DFT results

Task: estimate the r2SCAN+rVV10 result for the (10-13) surface of CdI2-type MgI2 (P-3m1).
Answer: surface energy σ 0.22 J/m2

Q: What does r2SCAN meta-GGA give for Sr2TeF2 (102) (I4/mmm)?
A: The surface energy σ is 0.56 J/m2.

Q: What does r2SCAN meta-GGA give for MgCuAs (111) (P4/nmm)?
A: The surface energy σ is 0.64 J/m2.

Q: What does r2SCAN meta-GGA give for Rb2Lu4Cu4S9 (20-1) (C2/m)?
A: The surface energy σ is 0.61 J/m2.

Task: estimate the r2SCAN meta-GGA result for TcNi7 (111) (Fm-3m).
Answer: surface energy σ 2.13 J/m2

Q: What does r2SCAN meta-GGA give for V2SiO5 (001) (I41/amd)?
A: The surface energy σ is 1.38 J/m2.

Q: What does r2SCAN meta-GGA give for the (110) facet of erlichmanite (osmium(IV) sulfide)?
A: The surface energy σ is 1.80 J/m2.

Q: What does r2SCAN+rVV10 give for the (010) surface of Ba2GaSbS5 (Pnma)?
A: The surface energy σ is 0.52 J/m2.